| formula | symmetry | system | theory | result |
|---|---|---|---|---|
| Bi3SbTe6 | - | sheet, +1.6% biaxial strain in its plane | r²SCAN | electron affinity χ 4.60 eV |
| HgSnNAs | P3m1, No. 156 | - | PBE | formation energy per atom 0.49 eV/atom |